Task: estimate the PBEsol result for Mg2CdZnSe2S2 [Cm] (remark: doubtful).
Answer: harmonic average of the effective mass of holes over crystal directions 0.521 m0

Q: What does M06 give for rhombohedral NaAgF6 [#166] (1.5 GPa)?
A: The theoretical min. direct gap is 4.326 eV.

Task: estimate the r2SCAN-L result for TiTaMo4 [Cmmm].
Answer: mean density of states in a window of roughly ±0.2 eV centred on EF 0.602 states/eV per atom

Task: estimate the HSE06 result for orthorhombic Ga2InNSb2 [#44].
Answer: ΔEf -0.1 eV atom⁻¹

Task: estimate the HSE06 result for hexagonal YPd2Al3 [#191] (+3% isotropic strain within the (10-10) plane).
Answer: volume per atom 18 Å³ per atom

Q: What does r2SCAN give for rhombohedral ordered CdSe0.5Te0.5 [#160] (under uniaxial strain of +1% in the [0001] direction)?
A: The volume per atom is 32 Å³ per atom.

Task: estimate the PBEsol result for cubic Cu2Ag [#227].
Answer: lowest q = 0 optical phonon frequency ν_opt (minus sign if imaginary) 80.32 cm-1 and 300 K electron mean free path 23.75 nm

Q: What does HSEsol+SOC give for orthorhombic PtTiGeSi [#31]?
A: The mean density of states in a window of roughly ±0.2 eV centred on EF is 0.248 states/eV per atom.

Q: What does M06-SX give for orthorhombic CsVTe3 [#20] (using the CsVSe3 cell parameters)?
A: The theoretical band gap Eg is 0.0 eV.

Task: estimate the r2SCAN result for Ca2SnTe3 [Immm] (-2% uniaxial strain along [010]).
Answer: E(ε) − E(0) 4.418 meV atom⁻¹ and uniaxial stress (tension positive) -2.248 GPa

Task: estimate the HSE06 result for tetragonal MnCo5Sb [#123] (remark: doubtful).
Answer: ΔEf 0.0 eV atom⁻¹

Task: estimate the r2SCAN result for chalcopyrite CuTlTe2 (remark: without LO-TO splitting).
Answer: highest Γ-point phonon frequency 168 cm-1

Task: estimate the r2SCAN+D3(BJ) result for RbAgH2Br4 [I222].
Answer: theoretical min. direct gap 3.688 eV

Q: What does HSE06 give for KScMnCl6 [P312]?
A: The theoretical band gap Eg is 4.7 eV.

Task: estimate the rVV10 result for orthorhombic NiCuC4N4 [#63] (remark: doubtful).
Answer: harmonic average of the effective mass of holes over crystal directions 3.451 m0

Task: estimate the HSEsol+SOC result for hexagonal ZrVB4 [#191] (using the TaVB4 cell parameters).
Answer: theoretical band gap Eg 0.0 eV

Q: What does HISS give for tetragonal RuSn2 [#140]?
A: The theoretical band gap Eg is 0.0 eV.

Task: estimate the PBEsol result for tetragonal YCuIn5 [#123].
Answer: electrical resistivity at 300 K 17 μΩ-cm

Q: What does GFN1-xTB (tight binding) give for tetragonal ordered Sn0.125Si0.875 [#115] (+2.4% biaxial strain in (001), no Poisson relaxation)?
A: The E(ε) − E(0) is 13.47 meV atom⁻¹ and the mean biaxial stress (tension positive) is 3.621 GPa.

Task: estimate the HSE06 result for tetragonal Ba3GaO5 [#140].
Answer: volume per atom 17 Å³ per atom

Task: estimate the PBEsol result for tetragonal Nb2MoRu [#123].
Answer: Debye temperature ΘD from the average sound velocity 427.8 K

Q: What does HSE06+D3 give for orthorhombic SeO2 [#26] (under uniaxial strain of +3% in the [010] direction)?
A: The distance from O to its farthest first-shell neighbor is 1.793 angstrom.

Task: estimate the r2SCAN result for cubic Ca3SiO5 [#215] (remark: doubtful).
Answer: harmonic average of the effective mass of holes over crystal directions 2.369 m0

Q: What does r2SCAN give for rhombohedral HfNbC2 [#160]?
A: The volume per atom is 12 Å³ per atom.

Task: estimate the PET-OMAD-S (machine-learned potential) result for Ta2Pd [P4/nmm].
Answer: elastic stiffness coefficient c44 79.48 GPa, Poisson's ratio νH in the Hill approximation 0.367, speed of sound (longitudinal, polycrystalline) 4.171 km s⁻¹, polycrystalline shear wave velocity 1.909 km s⁻¹ and Debye temperature ΘD from the average sound velocity 250.9 K

Q: What does PET-OMAD-S (machine-learned potential) give for rhombohedral CdLaAg2 [#166]?
A: The modulus of rigidity (Hill average) is 17.34 GPa, the modulus of elasticity (Hill average) is 47.36 GPa, the elastic stiffness coefficient c11 is 102.0 GPa, the elastic stiffness coefficient c12 is 55.24 GPa, the elastic stiffness coefficient c13 is 44.31 GPa and the elastic stiffness coefficient c33 is 62.06 GPa.

Q: What does HSE06 give for cubic Ir3In [#221]?
A: The compression modulus is 279 GPa.

Task: estimate the PBEsol on HSE06 bands + SOC result for cubic BN.
Answer: electron mobility averaged over all directions at 300 K 1238 cm2/V·s, longitudinal electron mobility (parallel to stress, 300 K) 1238 cm2/V·s, electron mobility μe at 300 K averaged over directions normal to the stress axis 1238 cm2/V·s, Tr(μh)/3 at T = 300 K 366.9 cm2/V·s, longitudinal hole mobility μh (along the stress, T = 300 K) 366.9 cm2/V·s and μp (⊥ stress, avg., 300 K) 366.9 cm2/V·s
In experiments on it, the electron mobility is 200 cm²/(V s) (cubic, 300 K) and the hole mobility is 500 cm²/(V s) (cubic, 300 K).

Task: estimate the revPBE0 result for MgZnCuInS4 [I-4] (+4.5% shear strain between [001] and [110]).
Answer: theoretical band gap Eg 2.9 eV

Task: estimate the PBEsol result for Hg3ZnSe2STe [Cm].
Answer: compression modulus 52 GPa

Q: What does rSCAN give for B2 CoAl (applied [110]–[001] shear of +3.6%)?
A: The theoretical band gap Eg is 0.0 eV.
As measured, unstrained CoAl (Pm-3m) has a band gap of 0 eV (metallic, no gap).

Task: estimate the mBJ result for tetragonal BeAu2SnS4 [#82].
Answer: theoretical band gap Eg 0.6 eV